Computed values

RPBE at r2SCAN's lattice run on hexagonal La2O3 (P-3m1), oxygen monovacancy paired with aluminum on the lanthanum site, charge -1, at a 4-fold site of O, C1 but nearly Cs symmetry finished: mean separation of the defect's aluminum atom from 3 neighbouring oxygen atoms = 1.874 angstrom